crystal & case & functional & remark & result \\
\hline
amorphous In-Ga-Zn-O (In:Ga:Zn = 2:3:1) & O atom (bonded to 2 In, 1 Ga and 1 Zn; 3.13 Å from the defect) at an O vacancy (charge +2; the missing O was bonded to 1 In and 2 Ga; nearest metals Ga at 1.9 Å, In at 2.0 Å, Ga at 2.2 Å, In at 2.9 Å and Ga at 3.6 Å) & DFT-r2SCAN & such values missed their lab check; a learned potential made the glass; includes a lasting rearrangement of the glass & nuclear quadrupole coupling constant C_Q of ¹⁷O 3.03 MHz; quadrupolar asymmetry 0.28 \\
amorphous In-Ga-Zn oxide (In:Ga:Zn = 5:1:6) & O atom (bonded to 1 In, 1 Ga and 2 Zn at 1.88 to 2.17 Å), defect-free, quenched sample 5 & LAK on r2SCAN geometries & such values missed their lab check; a learned potential made the glass & nuclear quadrupole coupling constant C_Q of ¹⁷O -1.71 MHz \\
amorphous indium-zinc oxide (1:2 In:Zn) & O atom (bonded to 2 In and 2 Zn; 3.85 Å from the defect) at interstitial H (charge -1; as H on metal; nearest metals Zn at 1.7 Å, Zn at 1.8 Å, In at 2.9 Å, Zn at 3.0 Å and Zn at 3.2 Å) & HSE06 on r2SCAN geometries & such values missed their lab check; a learned potential made the glass; usually not the lowest form at this charge & nuclear quadrupole coupling constant C_Q of ¹⁷O 1.47 MHz \\
amorphous indium-gallium oxide (2:1 In:Ga) & O atom (bonded to 3 In; 2.78 Å from the defect) at an O vacancy (charge 0; the missing O was bonded to 3 In; nearest metals In at 1.6 Å, In at 1.9 Å, In at 2.3 Å, In at 3.3 Å and In at 3.5 Å) & DFT-r2SCAN & such values missed their lab check; a learned potential made the glass & nuclear quadrupole coupling constant C_Q of ¹⁷O 5.94 MHz; quadrupolar asymmetry 0.37 \\
amorphous In-Zn oxide (In:Zn = 5:1) & O atom (bonded to 3 In and 1 Zn; 2.78 Å from the defect) at an O vacancy holding one H (charge +1; as H on metal; the missing O was bonded to 3 In; nearest metals In at 2.0 Å, In at 2.3 Å, In at 2.3 Å, Zn at 3.0 Å and In at 3.4 Å) & HSE06 on r2SCAN geometries & such values missed their lab check; a learned potential made the glass & nuclear quadrupole coupling constant C_Q of ¹⁷O 3.30 MHz \\
amorphous In-Ga-Zn-O (In:Ga:Zn = 3:1:1) & O atom (bonded to 2 In and 2 Zn at 1.98 to 2.13 Å), pristine, quenched model 5 & LAK on r2SCAN geometries & such values missed their lab check; a learned potential made the glass & nuclear quadrupole coupling constant C_Q of ¹⁷O -1.76 MHz \\
amorphous In-Ga-Zn-O (In:Ga:Zn = 4:1:1) & O atom (neighbours In at 2.14 Å (which has 5 O), In at 2.20 Å (6 O), In at 2.26 Å (6 O), In at 2.27 Å (5 O); 3.6 Å from the defect) at an O vacancy (charge +2; the missing O was bonded to 3 In; nearest metals In at 2.3 Å, In at 2.4 Å, In at 2.8 Å, In at 3.6 Å and In at 3.6 Å) & LAK on r2SCAN geometries & such values missed their lab check; a learned potential made the glass; includes a lasting rearrangement of the glass & nuclear quadrupole coupling constant C_Q of ¹⁷O -1.49 MHz; quadrupolar asymmetry 0.54 \\
amorphous In-Ga-Zn-O (In:Ga:Zn = 2:1:3) & O atom (bonded to 1 Ga and 3 Zn; 2.76 Å from the defect) at an O vacancy holding one H (charge -1; as H on metal; the missing O was bonded to 2 In and 1 Ga; nearest metals Ga at 2.0 Å, In at 2.4 Å, In at 2.4 Å, Zn at 3.1 Å and Ga at 3.1 Å) & LAK on r2SCAN geometries & such values missed their lab check; a learned potential made the glass; it may ionize in a larger cell; metals trap two of the electrons, and in HSE06 such forms are almost never as stable as charge +1; includes a lasting rearrangement of the glass & nuclear quadrupole coupling constant C_Q of ¹⁷O -2.87 MHz \\